[r2SCAN, static, by perturbation theory] Ba3TiNb4O15 [Pc]: static d for like polarisations in the best direction = 16.68 pm/V, powder's static d = 11.90 pm/V